formula  space group  system  method  remark  result
zirconium trialuminide  I4/mmm, #139  D0₂₃, sheared on (010) toward [100] under pure shear stress, all other stresses relaxed  r²SCAN  -  stiffness of the softest long-wavelength acoustic mode at a shear strain of 24.5% 10.3 GPa
titanium mononitride  Fm-3m, #225  under (111)[11-2] shear, all other stress components relaxed  r²SCAN  past the first instability in r2SCAN  stiffness of the softest long-wavelength acoustic mode at a shear strain of 17.5% 104.2 GPa; stiffness of the softest long-wavelength acoustic mode at a shear strain of 21% 75.6 GPa; stiffness of the softest long-wavelength acoustic mode at a shear strain of 24.5% 50.5 GPa; stiffness of the softest long-wavelength acoustic mode at a shear strain of 38.5% -7.4 GPa
disilicon dinitride oxide  Cmc2_1, #36  sinoite structure (lattice parameters c < b < a), tension along [010] under uniaxial stress  r²SCAN  -  stiffness of the softest long-wavelength acoustic mode at a tensile strain of 27.5% 33.4 GPa
Co  P63/mmc  in uniaxial strain normal to (0001), lateral lattice held  GGA-PBEsol  -  stiffness of the softest long-wavelength acoustic mode at a tensile strain of 6% 70.4 GPa; stiffness of the softest long-wavelength acoustic mode at a tensile strain of 9% 54.0 GPa
lanthana  P-3m1, #164  A-type, tensile loading along [2-1-10], other stresses relaxed  r²SCAN  past the first instability in r2SCAN  stiffness of the softest long-wavelength acoustic mode at a tensile strain of 7.5% 10.8 GPa; stiffness of the softest long-wavelength acoustic mode at a tensile strain of 10% 8.4 GPa; stiffness of the softest long-wavelength acoustic mode at a tensile strain of 15% 4.0 GPa; stiffness of the softest long-wavelength acoustic mode at a tensile strain of 25% -3.8 GPa